DFT results

rev-vdW-DF2 run on NH2NH adsorbed on the Ir(111) surface with 1.9 preadsorbed Cp ligands per nm², supercell area of 1.61 nm² (remark: the layer has a lower arrangement that the search missed) finished: shortest bond from adsorbate N to surface Ir = 2.11 Å, N-H bond length within the adsorbate = 1.03 Å, N-N bond length within the adsorbate = 1.45 Å